Calculated properties

DFT-HSE06 gives LuScTa2O8 [C2] a calculated band gap of 5.45 eV.

DFT-PBEsol predicts that Ge substituting for Si (6-fold site) in Fe3Al2Si3 [P-1] (1 in 12) has a substitutional energy of 0.59 eV.

r2SCAN+D3(BJ) gives a two-dimensional crystal of MoReS<sub>4</sub> [Pm, No. 6] (1 monolayer) (remark: doubtful) a m<sub>e</sub>* of 1.21 m_e.

r2SCAN+SOC predicts that a Cd atom occupying an Y lattice site in ThSi2-type YSi<sub>2</sub> (substitution level 1/18) has an average DOS within approximately ±0.4 eV of the Fermi level of 0.410 states/eV per atom.

DFT-r2SCAN gives neutral antisite Cu on the Ru sublattice (site 2 of 2) in Ru<sub>2</sub>IrCuAl<sub>4</sub> [P4/mmm, No. 123] (32-atom host supercell, chemical potentials taken from the elemental phases) an E<sub>form</sub> of 1.53 eV.

DFT-PBEsol predicts that a (10-11)-oriented surface of CdCo<sub>2</sub>F<sub>6</sub> [P-31m, No. 162] (13.2 Å thin film) has a surface energy of 0.45 J/m2.

DFT-HSE06 predicts that Sc2In2S [R-3m] has a calculated band gap of 0.00 eV.

DFT-r2SCAN gives Pt substituting for Cu (site 2 of 2) in SrCu [P63/mmc] (1 in 16) a lattice constant a of 4.286 angstrom, a c-axis length of 15.78 angstrom, an average nearest-neighbor distance at the 3-coordinate dopant site of 2.531 angstrom and a change in average atomic volume of 0.601 %.

vdW-DF3-opt2 predicts that a (10-10)-oriented surface of LaPdPb [P-62m, No. 189] (13.4 Å thin film) (remark: doubtful: it includes the strain energy of another functional's geometry) has a surface energy of 1.15 J/m2.

DFT-r2SCAN predicts that a (100)-oriented surface of CoNi<sub>3</sub> [Imm2, No. 44] (3.7 Å thin film) has a magnetic moment per atom of 1.17 μB/atom.

PBEsol+U predicts that the (110) surface of ZnO2 [Pa-3] (8.6 Å film) has a calculated min. direct gap of 1.596 eV.

DFT-HSE06 gives BaMg6Zn4 [P-6m2] an average DOS within approximately ±0.4 eV of the Fermi level of 0.345 states/eV per atom.

DFT-PBEsol predicts that neutral antisite As on the In sublattice (site 2 of 2) in In<sub>2</sub>Al<sub>5</sub>As<sub>7</sub> [Cm, No. 8] (42-atom host supercell, chemical potentials taken from the elemental phases) has an E<sub>form</sub> of 1.55 eV.

B3LYP+SOC gives WO<sub>3</sub> [P2<sub>1</sub>2<sub>1</sub>2<sub>1</sub>, No. 19] a calculated largest energy gap near the Fermi level of 3.178 eV and a calculated HOMO-LUMO energy gap ΔE<sub>HL</sub> of 3.178 eV. Measurements on WO3 (P21/c) find a band gap of 2.6 eV (bulk).

DFT-PBEsol predicts that Sc<sub>4</sub>Zr<sub>5</sub> [I4/mmm, No. 139] has an average DOS within approximately ±0.2 eV of the Fermi level of 1.332 states/eV per atom.

PBEsol+D3 gives a C atom occupying a N lattice site (site 2 of 2) in Ga<sub>3</sub>N<sub>2</sub>P [P31m, No. 157] (substitution level 1/12) a calculated HOMO-LUMO energy gap ΔE<sub>HL</sub> of 0.000 eV.